DFT results

According to r2SCAN+rVV10, one Kr atom in glassy SnO2 (most favorable site in one cell, center to nearest glass atom 1.43 Å before insertion, shortest contact after insertion 2.61 Å for Kr–O) (remark: not checked against measurements; a learned potential made the glass; bonds of the glass change) has a solution energy (from the free gas, negative if bound) of 2.42 eV and a zero-point correction to the solution energy of 0.02 eV.
At the RPBE on r2SCAN geometries level, an Ir-on-vanadium substitution (Ir_V) in vanadium(III) nitride [P-6m2] (remark: not checked against measurements) shows a solution energy (against bulk Ir and bulk V) of 4.90 eV.
According to r2SCAN, an Os-on-Al substitution (Os_Al) in vanadium aluminium carbide [P63/mmc] (remark: not checked against measurements) has a solution energy (against bulk Os and bulk Al) of 0.79 eV.
According to PBEsol on rescaled r2SCAN geometries, a P interstitial (P_i) in dititanium nitride [P42/mnm] (most stable site, P replaces N and kicks it off its lattice site, P bonded to 6 Ti, displaced N off-lattice, P from PH3 releasing H2) (remark: not checked against measurements; the lowest interstitial has a host atom off its site, which may take a high barrier to reach; in the undisturbed crystal it would dissolve less, bind to vacancies more strongly and perhaps move faster) has a solution energy (without zero-point energy) of 0.60 eV and a solution energy (with zero-point energy from r2SCAN) of 0.45 eV.
According to HSE06 on r2SCAN geometries, an extra Co atom in amorphous Ta2O5 (charge 0, mean over cells' lowest sites) (remark: not checked against measurements; a learned potential made the glass; charge or spin leaves the guest in some cells; an electronic state is unsure) has a solution energy (against a free Co atom) of -1.72 eV.
At the optB86b-vdW on r2SCAN geometries level, a Sn-on-C substitution (Sn_C) in tungsten monocarbide [P-6m2] (chemical potentials bounded by the elemental phases or spontaneous vacancy formation, competing compounds not considered) (remark: not checked against measurements) shows a solution energy (W-rich, Sn from bulk Sn) of 9.14 eV and a solution energy (C-rich, Sn from bulk Sn) of 9.63 eV.
At the r2SCAN+rVV10 level, one H2 molecule in glassy GeSe (most favorable site in one cell, center to nearest glass atom 2.36 Å before insertion, shortest contact after insertion 2.84 Å for H–Se) (remark: not checked against measurements; a learned potential made the glass; bonds of the glass change) shows a solution energy (from the free gas, negative if bound) of 0.14 eV and a zero-point correction to the solution energy of 0.08 eV.
According to r2SCAN, one I atom captured by the Ru monovacancy in ruthenium monosilicide [Pm-3m] (I coordination: 8 Si + 6 Ru, vacancy E_f included, I ref.: HI with H2 evolved, Ru ref.: pure element) (remark: not checked against measurements) has a solution energy (without zero-point energy) of 9.69 eV and a solution energy (with zero-point energy) of 9.70 eV.
According to RPBE on r2SCAN geometries, a Rh-on-B substitution (Rh_B) in tantalum diboride [P6/mmm] (remark: not checked against measurements) has a solution energy (against bulk Rh and bulk B) of 1.12 eV.
According to rev-vdW-DF2 on r2SCAN+rVV10 geometries, one CH4 molecule in glassy As2Se3 (most favorable site in one cell, center to nearest glass atom 2.72 Å before insertion, shortest contact after insertion 3.02 Å for H–Se) (remark: not checked against measurements; a learned potential made the glass) has a solution energy (from the free gas, negative if bound) of -0.22 eV.
At the PBEsol on r2SCAN geometries level, an extra Rh atom in amorphous Y2Si2O7 (charge +2, Fermi level at mid-gap, mean over cells' lowest sites) (remark: not checked against measurements; a learned potential made the glass) shows a solution energy (against bulk Rh) of 3.31 eV and a solution energy (against a free Rh atom) of -3.36 eV.
At the optB86b-vdW on r2SCAN geometries level, a Sb-on-Ru substitution (Sb_Ru) in RuTi [Pm-3m] (chemical potentials bounded by the elemental phases or spontaneous vacancy formation, competing compounds not considered) (remark: not checked against measurements) shows a solution energy (Ru-rich, Sb from bulk Sb) of 2.18 eV and a solution energy (Ti-rich, Sb from bulk Sb) of 0.65 eV.
At the PBEsol on rescaled r2SCAN geometries level, interstitial S in Mo3Si [Pm-3n] (most stable site, S taken from H2S with release of H2) (remark: not checked against measurements) shows a solution energy (without zero-point energy) of 5.56 eV and a solution energy (with zero-point energy from r2SCAN) of 5.51 eV.
According to PBEsol on r2SCAN geometries, a Rh-on-Ir substitution (Rh_Ir) in iridium(IV) oxide [P42/mnm] (remark: not checked against measurements) has a solution energy (against bulk Rh and bulk Ir) of -0.21 eV.
According to r2SCAN on rescaled RPBE geometries, interstitial S in Ni [Fm-3m] (ferromagnetic, most stable site, S next to 6 Ni, S taken from S2 gas) (remark: not checked against measurements; this functional tends to overestimate metals' moments) has a solution energy (without zero-point energy) of 1.88 eV and a solution energy (with zero-point energy from RPBE) of 1.94 eV.
At the r2SCAN level, one B atom captured by the N monovacancy in molybdenum mononitride [Pnma] (B coordinated by 6 Mo, vacancy formation energy included, B from B2H6 releasing H2, removed N referenced to elemental N) (remark: not checked against measurements; the defect's cell may have distorted, which slightly raises its energy) shows a solution energy (without zero-point energy) of 1.32 eV and a solution energy (with zero-point energy) of 1.00 eV.